Computed values

With TASK, we obtain for a near-interface B_Si defect on a Si DB site (three N neighbors) in the SiO₂/Si₃N₄ stack (6.8 Å into the amorphous Si3N4 from interface 1) (remark: one site in one model; shallow levels aren't counted) a stable charge state at the VBM of amorphous Si₃N₄ of 0.00 e and a stable charge state at the CBM of amorphous Si₃N₄ of -2 e.